crystal & space group & case & functional & result \\
\hline
PbHg3SeTe3 & Pmm2 & - & HSE & density 7.197 g/cm³; mean distance to the nearest neighbour 2.809 Å; lattice constant a 4.699 Å; lattice constant b 9.300 Å; lattice constant c 6.709 Å; mean distance from the Hg site to its 4 nearest neighbours 2.830 Å \\
gamma′-Ni3Al & Pm-3m & -2% biaxial strain in the (001) plane & PET-OMat-S (machine-learned potential) & energy relative to the unstrained cell 6.454 meV/atom; mean in-plane stress, positive in tension -4.866 GPa \\
triclinic C$_{10}$H$_{22}$MgN$_{4}$O$_{16}$P$_{4}$ & P-1 & - & r²SCAN+D3(BJ) & theoretical band gap 4.6 eV \\
La6SiPb2 & Amm2 & - & vdW-DF3-opt2 & density of states within about 0.2 eV of the Fermi level 0.980 states/eV per atom \\
tetragonal La$_{2}$CoGa$_{8}$ & P4/mmm & -1% strain applied along the [100] axis & DFT-LDA & theoretical band gap 0.0 eV \\
MgZn3SeTe3 & Amm2 & - & GGA-PBEsol & formation energy -0.5 eV/atom \\
tetragonal LaLuAl$_{2}$O$_{6}$ & P4/mmm & 3 GPa & HSE & lattice constant a 3.702 Å; lattice constant c 7.398 Å; density 7.595 g/cm³; mean distance to the nearest neighbour 1.991 Å; shortest distance from Lu to its first shell of neighbours 2.574 Å; longest distance from Lu to its first shell of neighbours 2.618 Å \\
trigonal La$_{2}$GeBr$_{2}$ & P-3m1 & - & HSE06+D3(BJ) & formation energy -1.8 eV/atom \\
trigonal Zn$_{2}$Hg$_{4}$SSe$_{5}$ & P3m1 & - & r²SCAN & reflectance at 589 nm 25.69 %; refractive index at 589 nm 2.961; extinction coefficient at 589 nm 0.499; refractive index at 193 nm 2.250; extinction coefficient at 193 nm 1.654 \\
La3RhIn3Sn2 & P-62m & - & PET-MAD-S 1.6 (machine-learned potential) & formation energy -0.8 eV/atom \\
AlGeTaO₆ & P4₂nm, tetragonal & - & mBJ & hole mass (harmonic mean over directions) 1.855 m_e \\
Pb2TiSnO6 & Pmm2 & on the lattice of Ba2TiSnO6 & HSE & mean distance to the nearest neighbour 2.047 Å; mean distance from the Pb site to its 12 nearest neighbours 2.904 Å \\
trigonal Ge$_{2}$Si$_{5}$C & P3m1 & 3 GPa & PET-MAD-S 1.6 (machine-learned potential) & volume 18 Å³/atom \\
monoclinic La$_{2}$Ag$_{2}$Cu & C2/m & - & HSE & density of states within about 0.2 eV of the Fermi level 0.572 states/eV per atom \\
orthorhombic Cd$_{2}$GeO$_{4}$ & Pbam & - & HSE & theoretical smallest direct gap 2.209 eV \\
triclinic C$_{6}$H$_{2}$Ga$_{2}$Cl$_{2}$O$_{4}$ & P-1 & -0.8% strain applied along the [100] axis & rVV10 & volume 13 Å³/atom \\